Computed values

compound & system & functional & molybdenum 5s content of the orbital containing the added electron in the relaxed negative ion [%] & molybdenum 4d content of the orbital containing the added electron in the relaxed negative ion [%] & oxygen 2p content of the orbital containing the added electron in the relaxed negative ion [%] & r_rms of the extra electron's orbital in the relaxed anion [Å] \\
\hline
gaseous MoO(OMe) & name: methoxooxomolybdenum & ωB97M-V//ωB97X-D3(BJ) & 66 & 26 & 5 & 2.2 \\